Computed values

At the r2SCAN+SOC level, CsLiTe (Pnma) shows a calculated energy gap of 2.56 eV.
According to DD-RSH-CAM, Al4PAs2Sb (#121) (+3% uniaxial strain along [100]) has a calculated energy gap of 1.70 eV.
At the GLLB-SC level, zircon-type bismuth vanadate shows a calculated energy gap of 3.96 eV.
At the TPSS level, MnSc2S2Se2 (#1) shows a calculated energy gap of 1.68 eV.
At the optB88-vdW level, Hg4SeSPo2 (#82) shows a calculated energy gap of 0.00 eV.
At the vdW-DF-cx level, SrCaTi2SnO8 (#8) shows a calculated energy gap of 3.02 eV.
According to GW (G0W0@HSE06), Ruddlesden-Popper barium orthostannate (+4.5% uniaxial strain along [100]) has a calculated energy gap of 4.79 eV.
At the PBEsol level, In2GaAl3Sb6 (#115) shows a calculated energy gap of 0.45 eV.
According to rev-vdW-DF2, Sr2CdPbS4 (P2/m) has a calculated energy gap of 1.34 eV.
At the MS-B86bl level, Hg3Cd5S8 (#160) shows a calculated energy gap of 0.58 eV.
When unstrained CoFe (phase not stated) is measured, the band gap is 0 eV (metallic, no gap). At the LAK level, CsCl-type CoFe (-3% biaxial strain in the (111) plane, other dimensions held) shows a calculated energy gap of 0.00 eV.
According to M08-SO, CdZnIn4O8 (#160) has a calculated energy gap of 4.78 eV.
According to M06-2X, Sr3Ca3GeO8 (#12) (+3% biaxial strain in the (001) plane) has a calculated energy gap of 5.95 eV.
According to HSE06, CdHgSn2Se2 (#6) has a calculated energy gap of 0.00 eV.
At the LC-ωPBE level, LuInNb2O8 (#8) shows a calculated energy gap of 10.45 eV.
At the HSE06 level, MoNb2N3 (Cm) shows a calculated energy gap of 0.00 eV.
According to HSE06, Bi2InTe3SeCl (Cm) has a calculated energy gap of 1.17 eV.
According to HSE06, In3Ga3Sb2AsP3 (#8) has a calculated energy gap of 0.65 eV.
At the PBE0+SOC level, HgTl2PbCl4 (#12) shows a calculated energy gap of 3.22 eV.
According to HSE06, CdIn2PbO6 (#146) has a calculated energy gap of 1.76 eV.
At the HSE06 level, CuZn2Al (#119) shows a calculated energy gap of 0.00 eV.
At the PBE0 level, GaAl2P3 (#44) (at 2 GPa) shows a calculated energy gap of 2.89 eV.
At the PBEsol+DMFT level, CoAl4 (#139) (+3.38% shear strain between [110] and [001]) shows a calculated energy gap of 0.00 eV.
According to r2SCAN+rVV10, MoMnIrSi (#44) (remark: doubtful) has a calculated energy gap of 0.00 eV.